At the PBEsol+DMFT level, Au4Ti [#87] shows a largest lasting moment of a d shell in the paramagnet of 0.339 μB, a largest instantaneous moment of a d shell of 1.685 μB and a mass enhancement of the quasiparticles of 1.290.
According to MS0, YbAsO4 [#141] (-3% strain applied along the [001] axis) has a mean electron effective mass of 0.42 electron masses.